First-principles data

At the r²SCAN+rVV10 with HSE06 band edges level, the chalcopyrite CaGeN2 (110)/rhombohedral GeSb2Te4 (0001) interface (remark: this method missed its lab check) shows a conduction band lineup (CaGeN2 measured from GeSb2Te4) of 3.17 eV.
At the r²SCAN+rVV10 with HSE06 band edges level, the orthorhombic perovskite BaTiO3 (100)/tetragonal Pb2ZrTiO6 (110) [perovskite (100)] interface (remark: this method missed its lab check) shows a conduction band lineup (BaTiO3 measured from Pb2ZrTiO6) of -0.30 eV.
At the r²SCAN+rVV10 with HSE06 band edges level, the orthorhombic PbBr2 (001)/monoclinic GaTe (20-1) interface (remark: this method missed its lab check) shows a conduction band lineup (PbBr2 measured from GaTe) of 0.03 eV.
At the r²SCAN+rVV10 with HSE06 band edges level, the orthorhombic Y3GaO6 (110)/eulytine-type Bi4Ge3O12 (110) interface (remark: this method missed its lab check) shows a conduction band lineup (Y3GaO6 measured from Bi4Ge3O12) of 0.79 eV.